First-principles data

In2Cr3O12 in P213; DFT-r2SCAN; elastic shear modulus: 24 GPa; Young's modulus: 60 GPa
Ni3Au2Al4 in I4/mmm; DFT-r2SCAN; elastic shear modulus: 48 GPa; Young's modulus: 131 GPa
LiBiO3 (lithium bismuthate) in R-3; DFT-r2SCAN; elastic shear modulus: 20 GPa; Young's modulus: 56 GPa
Pd5Hg2Sb in P4/mmm; DFT-r2SCAN; elastic shear modulus: 31 GPa; Young's modulus: 87 GPa
CuReO4 (copper(I) perrhenate) in Pnma; DFT-r2SCAN; elastic shear modulus: 14 GPa; Young's modulus: 37 GPa
LaInTi2Sb2O12 in P2/c; DFT-r2SCAN; elastic shear modulus: 59 GPa; Young's modulus: 156 GPa
IrSb2 in P21/c; r2SCAN+rVV10; elastic shear modulus: 84 GPa; Young's modulus: 209 GPa
BaSc2O4 in C2/c; DFT-r2SCAN; elastic shear modulus: 66 GPa; Young's modulus: 169 GPa
NdThGeTaO8 in C2; DFT-r2SCAN; elastic shear modulus: 48.7 GPa; Young's modulus: 133 GPa
MoCr2 in Fd-3m; DFT-r2SCAN; elastic shear modulus: 60 GPa; Young's modulus: 168 GPa
FeW4(N2)2(N3)22Br in P1; r2SCAN+rVV10; elastic shear modulus: 6 GPa; Young's modulus: 16 GPa
Nb5IrB4 in Pmmn; DFT-r2SCAN; elastic shear modulus: 144 GPa; Young's modulus: 367 GPa
Li2ZnF4 in R-3; DFT-r2SCAN; elastic shear modulus: 8 GPa; Young's modulus: 23 GPa
hP16-tungsten triboride; DFT-r2SCAN; elastic shear modulus: 254 GPa; Young's modulus: 594 GPa
Zr4Be2Ge6TeS in P4mm; DFT-r2SCAN; elastic shear modulus: 71 GPa; Young's modulus: 171 GPa
ZrRe4Ge2 in P42/mnm; DFT-r2SCAN; elastic shear modulus: 98 GPa; Young's modulus: 261 GPa
Cs2CdO2 in I4/mmm; r2SCAN+rVV10; elastic shear modulus: 9 GPa; Young's modulus: 25 GPa
CsCuTiTe3 in Cmcm; r2SCAN+rVV10; elastic shear modulus: 19 GPa; Young's modulus: 48 GPa
ordered Ga1.125Al0.875O3 in R3; DFT-r2SCAN; elastic shear modulus: 124 GPa; Young's modulus: 317 GPa
V4SiC3 in P63/mmc; DFT-r2SCAN; elastic shear modulus: 154 GPa; Young's modulus: 384 GPa
K3TaTe4 in Pmn21; r2SCAN+rVV10; elastic shear modulus: 7 GPa; Young's modulus: 18 GPa
Ba8Ag2SnTe5 in I4/mmm; r2SCAN+rVV10; elastic shear modulus: 14 GPa; Young's modulus: 37 GPa
Cs3ScAs2 in Ibam; DFT-r2SCAN; elastic shear modulus: 8 GPa; Young's modulus: 21 GPa
Zr3Si2 in P4/mbm; DFT (LDA); elastic shear modulus: 97 GPa; Young's modulus: 238 GPa
Tl2CeO3 in C2/m; DFT-r2SCAN; elastic shear modulus: 19 GPa; Young's modulus: 53 GPa
SrAl2Si4S12 in P4/mcc; r2SCAN+rVV10; elastic shear modulus: 17 GPa; Young's modulus: 40 GPa
ZnAl2As2Te in Pca21; DFT-r2SCAN; elastic shear modulus: 36 GPa; Young's modulus: 91 GPa
CuGe2N3 in Cmc21; DFT-r2SCAN; elastic shear modulus: 79 GPa; Young's modulus: 199 GPa
Lu4Si6P3N17 in Cm; DFT-r2SCAN; elastic shear modulus: 95 GPa; Young's modulus: 244 GPa
Hf2TaSe6 in P-31m; r2SCAN+rVV10; elastic shear modulus: 27 GPa; Young's modulus: 66 GPa
BaRhSb in P213; DFT-r2SCAN; elastic shear modulus: 19 GPa; Young's modulus: 51 GPa
Mg3VO4 in Pm-3m; r2SCAN+U; elastic shear modulus: 128 GPa; Young's modulus: 307 GPa